Calculated properties

1. Zn₃SeTe₂ (space group Cc, monoclinic): hybrid DFT (HSE06) formation energy -0.69 eV/atom